First-principles data

The initial uptake of bis(ethylcyclopentadienyl)ruthenium after the inhibitor 3-hexyne (100 Pa; a full layer wherever it stays) on bare Co(0001) vs. methylated a-SiO<sub>2</sub> as a SiOCH model (2.8 nm⁻² Si-CH<sub>3</sub>, 1.4 nm⁻² OH) (precursor at 10 Pa) was studied in transition-state theory on rev-vdW-DF2//r²SCAN+rVV10 (no better than guessing on published processes) (remark: this method missed its lab check on sticking probabilities; first steps on ideal surfaces, not a film's selectivity; one patch of a glass that a learned potential made; the limits are for a further step that takes 1 s or no time; the slab may have a lower form; this approach missed its lab check on selectivity; uptake on Co(0001) is rough; uptake on SiOCH may be too high), where its lower limit of the common logarithm of the Co(0001)-to-SiOCH uptake-rate ratio at 150 °C equals -3.0 and its upper end of the range of log10(rate on Co(0001) / rate on SiOCH) for uptake at 150 °C equals -0.1.